Computed values

Within PBE+D3(BJ), ReSSe [P-1, triclinic] ((001) biaxial strain, ε = -1%) is found to have a lattice parameter a of 6.398 Å, a lattice constant b of 6.498 Å, a cell parameter along the c axis of 6.985 Å, a crystal density of 8.737 g/cc, a mean nearest-neighbor separation of 2.410 Å and a shortest Se–X distance (X in the first shell) of 2.472 Å.